{"formula": "La5AgPb3", "sg": "P6_3/mcm", "xc": "SevenNet-0 (machine-learned potential)", "atomic volume [Å^3/atom]": 32.6}
{"formula": "ScAgTe2", "sg": "P-42_1m", "case": "(100) surface, 13.4 Å film", "xc": "HSE06 hybrid DFT", "mean distance to the closest neighbouring atom [Å]": 2.792, "slab thickness between the outermost nuclei [Å]": 13.69, "shortest interatomic distance d_min [Å]": 2.695}